compound & space group & functional & result \\
\hline
Pb2AgSrCl8 & P2/m & r2SCAN+rVV10 & imaginary part of the interband dielectric function at 3 eV 0.91; imaginary part of the interband dielectric function at 5 eV 2.1 \\
Ga2MgSc3 & P4/mmm & r2SCAN meta-GGA & imaginary part of the interband dielectric function at 0.5 eV 14; imaginary part of the interband dielectric function at 0.75 eV 22; imaginary part of the interband dielectric function at 1 eV 32; imaginary part of the interband dielectric function at 1.25 eV 39; imaginary part of the interband dielectric function at 1.5 eV 38; imaginary part of the interband dielectric function at 2 eV 24 \\
Pt7YSi2 & I4/mmm & r2SCAN meta-GGA & imaginary part of the interband dielectric function at 3 eV 19; imaginary part of the interband dielectric function at 5 eV 8.7 \\
Al3AuIr2Zr3 & P-62m & r2SCAN meta-GGA & imaginary part of the interband dielectric function at 0.5 eV 8.5; imaginary part of the interband dielectric function at 0.75 eV 16; imaginary part of the interband dielectric function at 1 eV 32; imaginary part of the interband dielectric function at 1.25 eV 28; imaginary part of the interband dielectric function at 1.5 eV 40; imaginary part of the interband dielectric function at 2 eV 26 \\